Ba24AuZr5O36 [P-1] was studied in r2SCAN, from the elastic constants, where its polycrystalline longitudinal sound velocity equals 4.63 km/s, its shear-wave speed in the polycrystal equals 2.48 km/s and its elastic Debye temperature equals 310 K.

orthorhombic As1 B3 O6 [P2₁2₁2₁] was studied in r2SCAN+rVV10, from the elastic constants, where its polycrystalline longitudinal sound velocity equals 3.83 km/s, its shear-wave speed in the polycrystal equals 2.50 km/s and its elastic Debye temperature equals 333 K.

Within r2SCAN, from the elastic constants, monoclinic Hf1 O3 Tl2 [P2₁/m] is found to have a polycrystalline longitudinal sound velocity of 2.32 km/s, a shear-wave speed in the polycrystal of 1.30 km/s and an elastic Debye temperature of 148 K.

Within r2SCAN, from the elastic constants, orthorhombic Pd1 Y1 [Pnma] is found to have a polycrystalline longitudinal sound velocity of 4.16 km/s, a shear-wave speed in the polycrystal of 1.94 km/s and an elastic Debye temperature of 230 K.

Within r2SCAN, from the elastic constants, tetragonal Bi1 O4 V1 [I4₁/acd] is found to have a polycrystalline longitudinal sound velocity of 4.26 km/s, a shear-wave speed in the polycrystal of 2.17 km/s and an elastic Debye temperature of 287 K.

Within r2SCAN+rVV10, from the elastic constants, tetragonal Al3 Cs1 Ir4 Sb1 [P4/nmm] is found to have a polycrystalline longitudinal sound velocity of 3.13 km/s, a shear-wave speed in the polycrystal of 1.87 km/s and an elastic Debye temperature of 187 K.

triclinic Hf3 La2 Mo11 O144 Y68 [P1] was studied in r2SCAN, from the elastic constants, where its polycrystalline longitudinal sound velocity equals 6.68 km/s, its shear-wave speed in the polycrystal equals 3.54 km/s and its elastic Debye temperature equals 492 K.

monoclinic As7 Cr8 O48 Pa1 Sn7 Ti1 [C2] was studied in r2SCAN+U, from the elastic constants, where its polycrystalline longitudinal sound velocity equals 7.75 km/s, its shear-wave speed in the polycrystal equals 4.30 km/s and its elastic Debye temperature equals 637 K.

cubic O7 Ti1 V2 [Pa-3] was studied in r2SCAN, from the elastic constants, where its polycrystalline longitudinal sound velocity equals 6.59 km/s, its shear-wave speed in the polycrystal equals 3.75 km/s and its elastic Debye temperature equals 493 K.

hexagonal B72 Mg35 Th1 [P6/mmm] was studied in r2SCAN, from the elastic constants, where its polycrystalline longitudinal sound velocity equals 10.38 km/s, its shear-wave speed in the polycrystal equals 6.49 km/s and its elastic Debye temperature equals 972 K.

Sc2Zr2GeS8 [C2/m] was studied in r2SCAN, from the elastic constants, where its polycrystalline longitudinal sound velocity equals 5.00 km/s, its shear-wave speed in the polycrystal equals 3.03 km/s and its elastic Debye temperature equals 341 K.

Within r2SCAN+U, from the elastic constants, triclinic Li3 Mg5 O32 Si2 Ti14 [P1] is found to have a polycrystalline longitudinal sound velocity of 7.94 km/s, a shear-wave speed in the polycrystal of 4.24 km/s and an elastic Debye temperature of 636 K.

rhombohedral Ge3 Rh2 Te3 [R-3] was studied in r2SCAN+rVV10, from the elastic constants, where its polycrystalline longitudinal sound velocity equals 4.97 km/s, its shear-wave speed in the polycrystal equals 2.91 km/s and its elastic Debye temperature equals 340 K.